DFT results

With r2SCAN on HSE06 geometries, we obtain for B on Al's site next to Sc on Al's site in wurtzite AlN in P63mc (charge +1, spin 1/2, about Cs symmetry, nucleus: N with 3 Al at 1.89 to 1.93 Å, with the most spin) (remark: in a test radical the isotropic part was over 25% off the all-electron value) a ¹⁴N isotropic hyperfine coupling constant of 47.6 MHz and a dipolar hyperfine coupling T of ¹⁴N (A∥ = A$_{iso}$ + 2T) of 36.2 MHz.